compound; space group; system; functional; result
LaAuAl; Imm2; neutral La-on-Au antisite, 24-atom cell, from the pure elements; r²SCAN; E_form 2.7 eV
ZrPd5Ag2; I4/mmm; (100) surface, 6.0 Å film; r²SCAN; average DOS within approximately ±0.2 eV of the Fermi level 0.493 states/eV per atom